Calculated properties

harmonic transition-state theory on r2SCAN+rVV10//rev-vdW-DF2 run on Mo(110) surface reaction step MoF5(s) + AlH3(s) → AlH3F(s) + MoF4(s), with (s) denoting an adsorbed surface species (remark: the same calculation in rev-vdW-DF2 missed its lab check on barriers; a reactant or product has no intact minimum; further bonds break past the saddle) finished: log10 k_fwd (s⁻¹ per site, unit coverages) at 200 °C = 4.4, log10 k_fwd (s⁻¹ per site, unit coverages) at 300 °C = 5.9, log10 k_fwd (s⁻¹ per site, unit coverages) at 400 °C = 6.9
harmonic transition-state theory on RPBE//rev-vdW-DF2 run on reaction Ru(cymene)* → Ru(cyclo[C(CH(CH2)(CH3))CHCHC(CH3)CHCH])* + H* on Ru(10-15), cymene: p-cymene finished: log10(k_1/s⁻¹), forward step, T = 200 °C = 11.0, log10(k_1/s⁻¹), forward step, T = 300 °C = 11.3, log10(k_1/s⁻¹), forward step, T = 400 °C = 11.6, log10 of the backward rate constant in site⁻¹ s⁻¹ at 300 °C and unit coverages = 7.2
harmonic transition-state theory on rev-vdW-DF2 run on dissociation of adsorbed CH2C(O)CHCCHCH into adsorbed CH2C(O)CHCCHC and H on Rh(111) (remark: this method missed its lab check on barriers) finished: log10(k_1/s⁻¹), forward step, T = 200 °C = 8.6, log10(k_1/s⁻¹), forward step, T = 300 °C = 9.3, log10(k_1/s⁻¹), forward step, T = 400 °C = 9.9, log10 of the backward rate constant in site⁻¹ s⁻¹ at 300 °C and unit coverages = 8.8